Simulation summary

1. the reaction CH3OH* → CH2OH* + H* on Rh(111) precovered with 1.3 hfac per nm², 1.57 nm² cell, hfac: hexafluoroacetylacetonate: RPBE//rev-vdW-DF2 activation barrier from the adsorbed reactant 0.96 eV, reverse activation barrier from the separately adsorbed products 0.71 eV
2. PtAl2 in Fm-3m, free-standing 1.46 nm thick (110) film, 7 atomic layers, 300 K, current along [001]: PBEsol on rescaled r²SCAN geometries (remark: not checked against measurements) ballistic conductance per width (Fermi level shifted by -0.2 eV) 13.7 G₀/nm, ballistic conductance per width (Fermi level shifted by -0.1 eV) 13.6 G₀/nm, ballistic conductance per width (Fermi level shifted by +0.1 eV) 13.2 G₀/nm, ballistic conductance per width (Fermi level shifted by +0.2 eV) 13.1 G₀/nm
3. Si-Si bond cleavage in SiF3-SiH2SiH3 (a cluster model of silicon) by HF2⁻ in aqueous solution, with 3 extra explicit water molecules and 1 M etchant, via an associative route: ωB97M-V/SMD//B3LYP-D4 (remark: this method missed its lab check) electronic energy of the reactant complex relative to the separated reactants -39.6 kJ/mol, electronic energy of the first intermediate relative to the separated reactants (adduct) -81.1 kJ/mol, electronic energy of the second transition state relative to the separated reactants (Si-F forms and H transfer) -65.0 kJ/mol, electronic energy of the second intermediate relative to the separated reactants (adduct) -90.3 kJ/mol, electronic energy of the third transition state relative to the separated reactants (Si-Si breaks and H transfer) -34.6 kJ/mol, electronic energy of the product complex relative to the separated reactants -226.8 kJ/mol
4. Si–Si bond oxidation by H2O2 in the presence of HF in water (SiHF2-SiH3 cluster model of Si), multi-step oxidation pathway, 3 extra explicit waters, 1 mol L⁻¹ pre-associated etchant: DLPNO-CCSD(T)/CBS//B3LYP-D4 plus ωB97M-V/SMD solvation (remark: this method missed its lab check; the change with temperature is unreliable) log10 of the Eyring rate per bond in s⁻¹ (80 °C, 1 mol/L of preassociated etchant) 2.2
5. Ge(100)-(2×1) surface made up of H–Ge–Ge–SH dimers with all SH groups on one side of the row, band of the S-H stretch of weakly hydrogen-bonded SH bonded to Ge (3 modes per cell), computational cell 1.3 nm² in area: r²SCAN+rVV10 (remark: rough for a hydrogen-bonded group) anharmonic wavenumber (Morse estimate) 2466 cm-1
6. SiH3N(CH3)2 adsorbate on the NiSi(111) slab with mixed Ni–Si termination and a pre-existing adlayer of 3.5 N(CH3)2 units per nm², slab area 1.16 × 10⁻¹⁴ cm² per cell: RPBE//rev-vdW-DF2 (remark: the same calculation in rev-vdW-DF2 missed its lab check on clean surfaces; an adsorbed state may be short-lived; it may split as it lands; it binds differently on the clean surface) change in adsorption energy from the clean surface (positive if weaker) 0.56 eV
7. amorphous In-Ga oxide (In:Ga = 1:2), O atom (bonded to 1 In and 3 Ga; to 2 In and 2 Ga without the defect; 3.79 Å from the defect) at an O vacancy (charge +2; the missing O was bonded to 2 In and 1 Ga; nearest metals In at 1.6 Å, Ga at 2.6 Å, In at 2.6 Å, Ga at 3.1 Å and Ga at 3.6 Å): r²SCAN (remark: such values missed their lab check; a learned potential made the glass; includes a lasting rearrangement of the glass) quadrupole coupling C_Q of ¹⁷O -3.29 MHz, field-gradient asymmetry η 0.86
8. dried a-SiO2 surface (strained, exposed Si, 1.4 free OH nm⁻²), band of the bend of OH bonded to Si (one mode per cell) at the reacting site before the step O-H* + HfCl4 → O-HfCl3* + HCl, computational cell 1.5 nm² in area: r²SCAN+rVV10 (remark: one small patch, and a learned potential made the glass) share of the named motion in the band 70 %
9. interstitial H in amorphous In-Sn-Zn oxide (In:Sn:Zn = 4:1:1), 150-atom sample no. 1: DD-PBE0 + transition-state theory with r²SCAN prefactors (remark: a learned potential made the glass; the activation energy is too high, to judge by measurements on In-Ga-Zn oxides) log10 of the defect's diffusivity in cm²/s (charge +1, at 100 °C) -16.1, log10 of the defect's diffusivity in cm²/s (charge +1, at 200 °C) -13.0, log10 of the defect's diffusivity in cm²/s (charge +1, at 300 °C) -10.9, log10 of the defect's diffusivity in cm²/s (charge +1, at 400 °C) -9.5
10. HCOO coadsorbed with acac on Mo(110) (acac preadsorbed at 2.3 nm⁻²), 1.75 nm² cell, acac: acetylacetonate: rev-vdW-DF2 (remark: the layer has a lower arrangement that the search missed) shortest bond from adsorbate O to surface Mo 2.14 Å, shortest bond from adsorbate C to surface Mo 2.33 Å, longest O-C bond length within the adsorbate 1.37 Å, C-H bond length within the adsorbate 1.10 Å
11. amorphous In-Zn oxide (In:Zn = 5:1), In atom (bonded to 6 O; 3.73 Å from the defect) at interstitial H (charge -1; as H on metal; nearest metals In at 1.8 Å, In at 1.9 Å, In at 2.1 Å, Zn at 3.1 Å and In at 3.4 Å): r²SCAN (remark: such values missed their lab check, which had only other elements; a learned potential made the glass; the structure isn't a minimum in HSE06; usually not the lowest form at this charge; the sign means little, as η is near 1) quadrupole coupling C_Q of ¹¹⁵In 161 MHz, field-gradient asymmetry η 0.94
12. hydrogen interstitial (H_i) in amorphous Sn-Zn oxide with Sn:Zn = 1:2, 154-atom model no. 4: DD-PBE0 (remark: a learned potential made the glass; not checked against measurements) transition level below conduction band (+1/-1, between each charge's most stable site, counting only the hydride at -1) -0.58 eV, transition level below conduction band (+1/-1, between each charge's most stable site) -0.28 eV
13. the aqueous cleavage of the Ga-P bond of Ga(OH)2(H2O)-PH2 (a cluster model of GaP) by H3PO4, 6 further explicit waters, etchant at 1 mol/L, a path on which the metal first binds the new group: ωB97M-V/SMD//B3LYP-D4 (remark: this method missed its lab check; includes the metal's uptake of water; the metal may hold too few waters) Gibbs energy of the reactant complex relative to the separated reactants (25 °C) -21.6 kJ/mol, Gibbs energy of the first transition state relative to the separated reactants (Ga-O forms, 25 °C) 3.5 kJ/mol, Gibbs energy of the first intermediate relative to the separated reactants (with the bond whole and a new group other than water on the metal, 25 °C) -38.1 kJ/mol, Gibbs energy of the second transition state relative to the separated reactants (H transfer, 25 °C) 30.9 kJ/mol, Gibbs energy of the second intermediate relative to the separated reactants (with the bond whole and a new group other than water on the metal, 25 °C) -23.8 kJ/mol, Gibbs energy of the product complex relative to the separated reactants (25 °C) -43.9 kJ/mol
14. hexagonal La2O3 in #164, O_i-Y_La associate, most stable geometry for each charge state: HSE (remark: not checked against measurements) lowest principal value of the elastic dipole (positive if it expands the crystal) (charge 0) 0.7 eV, middle principal value of the elastic dipole (positive if it expands the crystal) (charge 0) 3.7 eV, highest principal value of the elastic dipole (positive if it expands the crystal) (charge 0) 10.3 eV
15. TaN in #225, suspended 0.42 nm diameter [111]-oriented nanowire, 10 atoms per unit cell, composition Ta5N5: RPBE on rescaled r²SCAN geometries (remark: not checked against measurements) excess energy over the bulk crystal (0 K) 1.319 eV/atom, excess energy per nominal surface area (0 K) 2.06 J/m²
16. reaction Ru(Me-amd)2(CO)2(g) + 1/2 CH3OH(g) → Ru(s) + 4 HCN(g) + 5/2 CO(g) + 4 CH4(g), Me-amd: N,N'-dimethylacetamidinate: r²SCAN+rVV10//rev-vdW-DF2 (remark: this method missed its lab check, putting depositions too far uphill) electronic reaction energy 6.46 eV, reaction free energy with each gas at 1 bar (200 °C) -0.60 eV, reaction free energy with each gas at 1 bar (300 °C) -1.90 eV, reaction free energy with each gas at 1 bar (400 °C) -3.18 eV
17. aqueous half-reaction [TiOF4]²⁻ + H2O + H⁺ + e⁻ ⇌ [TiF4(OH)(H2O)]²⁻: ωB97M-V/SMD//B3LYP-D4 with 12 explicit outer waters (remark: the method's mean absolute error on like measurements is 0.19 V) standard reduction potential vs SHE -0.08 V
18. the reaction Ru(acac)2(CO)2* → Ru(CH3C(O)CC(CH3)O)(acac)(CO)2* + H* on Al-terminated RuAl(100) precovered with 1.9 acac per nm², 1.61 nm² cell, acac: acetylacetonate: rev-vdW-DF2 (remark: this method missed its lab check on clean surfaces' barriers; any barrier to entering the layer is left out) energy of the transition state relative to the gas-phase reactant -3.22 eV
19. cubic Y2O3 in Ia-3, Hf on Y's site next to interstitial H, charge -1, spin 1/2, on the Y site with 6 O at a mean 2.28 Å, about C1 symmetry, nucleus: H with 4 Y at 2.28 to 2.37 Å and 5 O at 2.54 to 2.61 Å, part of the defect, 4.23 Å from the atom with the most spin: PBEsol on HSE06 geometries isotropic ¹H hyperfine coupling a 0.46 MHz, axial ¹H hyperfine coupling b (A∥ = a + 2b) 0.37 MHz, net spin on the atom (in its Voronoi cell) 0.000 electrons
20. the reaction Si2H6* → SiH3SiH2* + H* on Si-terminated tetragonal MoSi2(112) precovered with 6.5 Br per nm², 1.24 nm² cell: rev-vdW-DF2 (remark: this method missed its lab check on clean surfaces' barriers; the layer has a lower arrangement that the search missed; the surface itself rearranges; it binds differently on the clean surface) energy of the transition state less that on the clean surface, both relative to the gas 0.53 eV
21. Mg on Al's site near the interface of amorphous Al2O3 on amorphous InGaZnO4, 0.5 Å into the amorphous Al2O3 from interface 2, at a site bonded to 4 O: HISS (remark: one site in one model; shallow levels aren't counted) stable charge with the Fermi level at the VBM of amorphous InGaZnO4 1 e, stable charge with the Fermi level at the CBM of amorphous InGaZnO4 -1 e
22. zinc-blende InAs in F-43m, interstitial Li, charge +1: HSE06 (partly with r²SCAN force constants) + T-matrix (remark: not checked against measurements; the defect's scattering is probably a little low; a charged defect's resonance can depend on the cell's size) lowest resonant phonon-scattering frequency (sharp or broad, from the scattering phase shifts) 2.4 THz
23. β-Si3N4 (0001) surface with NH2 and NH densities of 6.0 and 6.0 nm⁻², respectively, reaction N-H* + VCl4 → N-VCl3* + HCl (first ligand exchange), slab model with a 1.50 nm² lateral cell: r²SCAN+rVV10 (remark: this method missed its lab check on barriers; a lower path may exist) activation barrier (from the adsorbed state) 1.02 eV, transition-state energy (relative to the separated reactants) 0.01 eV, overall barrier (largest rise from any state to a later one, desorption included) 1.02 eV
24. cubic BAs, Be_B-As_B associate, most stable geometry for each charge state: DD-r²SCAN (remark: not checked against measurements) relaxation volume (charge +1, Fermi level at the valence band top) 22.0 Å³, relaxation volume (charge +1, Fermi level at the conduction band bottom) 21.0 Å³, slope of the formation energy with tensile biaxial strain in the (001) plane (charge +1, Fermi level at the valence band top, minimum over orientations) -311 meV/%, slope of the formation energy with tensile biaxial strain in the (001) plane (charge +1, Fermi level at the valence band top, maximum over orientations) -296 meV/%, slope of the formation energy with tensile strain under uniaxial stress along [110] (charge +1, Fermi level at the valence band top, minimum over orientations) -155 meV/%, slope of the formation energy with tensile strain under uniaxial stress along [110] (charge +1, Fermi level at the valence band top, maximum over orientations) -138 meV/%
25. gaseous ReClF5: ωB97M-V//ωB97X-D3(BJ) ground-state spin multiplicity 2
26. rutile SnO2 in P42/mnm, Al on Sn's site next to N on O's site, charge -1, spin 1/2, about C2v symmetry, nucleus: O with 1 Al at 1.97 Å and 2 Sn at 2.04 to 2.05 Å, 2.79 Å from the atom with the most spin, mean of 4 alike: r²SCAN on HSE06 geometries quadrupole coupling eQVzz/h of ¹⁷O 5.69 MHz, net spin on the atom (in its Voronoi cell) 0.013 electrons
27. an extra Re atom in amorphous Ni60Nb40, relaxed from the largest voids, mean over sites: PBEsol on r²SCAN geometries (remark: the same calculation in r2SCAN missed its lab check; a learned potential made the glass; single hops understate the barrier to diffusion) barrier of the easiest single hop 1.67 eV
28. ferroelectric o-phase (Pca21) Hf0.5Zr0.5O2 (001) layer between two grounded Ti-terminated TiN (111) contacts, 8 cation planes thick, ordered alloy, rock-salt TiN strained to fit the film, abrupt single-domain model, polarization counted from cubic fluorite, with V in place of all the outermost cations and 1/2 O added for each outermost cation at its top interface, polarized toward the top interface, at the interface that the polarization points away from: r²SCAN+rVV10 (remark: not checked against measurements) areal density of contacts from the film's Hf to the electrode's Ti 13.9 per nm², shortest length of contacts from the film's Hf to the electrode's Ti 2.96 Å, mean length of contacts from the film's Hf to the electrode's Ti 3.48 Å
29. diamond cubic Si in Fd-3m, S on Si's site next to Te on Si's site, charge +1, spin 1/2, about Cs symmetry, nucleus: Si with 1 S at 2.31 Å and 3 Si at 2.33 to 2.35 Å, with the most spin, mean of 2 alike: PBEsol on HSE06 geometries (remark: probably depends on the cell's size; sensitive to the k-mesh; the isotropic part lacks core polarization) isotropic ²⁹Si hyperfine coupling a -16.8 MHz, axial ²⁹Si hyperfine coupling b (A∥ = a + 2b) -7.03 MHz
30. β-Ga2O3 in #12, Sr_Ga defect, charge +2, spin 3/2, on the Ga site with 6 O at a mean 2.00 Å, about Cs symmetry, nucleus: Sr with 7 O at 2.33 to 2.76 Å, part of the defect, 2.38 Å from the atom with the most spin: DD-PBE0 on HSE06 geometries (remark: a lower, rearranged state exists; a state with opposed spins is lower; the ground state is unsure; the isotropic part lacks core polarization) isotropic ⁸⁷Sr hyperfine coupling a -3.47 MHz, axial ⁸⁷Sr hyperfine coupling b (A∥ = a + 2b) -1.49 MHz
31. gas-phase dissociative electron attachment e⁻ + ZrPh(OMe)3 → Zr(OMe)3 + Ph⁻: B2GP-PLYP-D3(BJ)//ωB97X-D3(BJ) (remark: not checked against measurements) thermochemical threshold energy at 0 K 2.57 eV
32. gaseous InCl3(NHMe2), name: trichloro(dimethylamine)indium: CCSD(T)//ωB97X-D3(BJ) (remark: not checked against measurements) vertical ionization energy 11.05 eV, adiabatic ionization energy (the cation is in loosely held pieces) 9.35 eV, adiabatic electron affinity 1.32 eV, anion vertical detachment energy 2.62 eV